First-principles data

* bare Ru(0001) versus methylated amorphous SiO2 (a model of SiOCH), with 2.8 Si-CH3 and 1.4 OH per nm², initial uptake of (2,4-dimethylpentadienyl)(ethylcyclopentadienyl)ruthenium after the inhibitor (dimethylamino)trimethylsilane (100 Pa; a layer with a one-molecule gap in each cell wherever it stays, which leaves SiOCH with none), under 10 Pa of precursor: transition-state theory on optB88-vdW//r2SCAN+rVV10 (no better than guessing on published processes) (remark: r2SCAN+rVV10 missed its lab check on sticking probabilities; first steps on ideal surfaces, not a film's selectivity; one patch of a glass that a learned potential made; the limits are for a further step that takes 1 s or no time; the slab may have a lower form; this approach missed its lab check on selectivity; uptake on Ru(0001) may be too high; uptake on SiOCH may be too low) lower limit of log10 of the uptake rate on Ru(0001) over that on SiOCH (150 °C) 7.4, upper limit of log10 of the uptake rate on Ru(0001) over that on SiOCH (150 °C) 8.9